First-principles data

formula	case	functional	remark	result
a regular Hf-O bond near the interface of amorphous HfO2 on amorphous SiO2	2.1 Å into the amorphous HfO2 from interface 1, total charge 0, reaction: Hf-O + H2 → Hf-H + H-O	r2SCAN+rVV10	one path at one site in one model; not checked against measurements	initial-state energy relative to the isolated neutral site and gas-phase H₂ 0.19 eV; energy at the top of the minimum-energy path relative to the unreacted neutral site and isolated H₂ 2.11 eV; relative energy of the final state (zero: separated neutral site and H₂ gas molecule) 1.84 eV
near-interface O vacancy in HfO₂/SiO₂/strained Si₀.₇₅Ge₀.₂₅(001) (in-plane lattice constant of Si)	0.7 Å into the amorphous SiO2 from interface 1, the upper (001) face of Si0.75Ge0.25 against SiO2, total charge 0, reaction: Si-Si + H2 → Si-H + H-Si	r²SCAN	one path at one site in one model; the reactants have a lower arrangement; not checked against measurements	initial-state energy relative to the isolated neutral site and gas-phase H₂ 0.48 eV